| Crystal | System | Theory | Remark | Lowest principal value of the elastic dipole (positive if it expands the crystal) (charge +1, Fermi level at the valence band top) [eV] | Middle principal value of the elastic dipole (positive if it expands the crystal) (charge +1, Fermi level at the valence band top) [eV] | Highest principal value of the elastic dipole (positive if it expands the crystal) (charge +1, Fermi level at the valence band top) [eV] |
|---|---|---|---|---|---|---|
| monoclinic hafnium oxide | O vacancy, ground-state structure at each charge state q | DD-r²SCAN | the supercell may bias an open shell's anisotropy; not checked against measurements | -4.5 | -1.7 | -0.1 |
| 4H-silicon carbide | interstitial H, in the lowest-energy configuration along its migration path | DFT-HSE06 | a rival form or path lies close; not checked against measurements | -0.4 | 1.7 | 6.9 |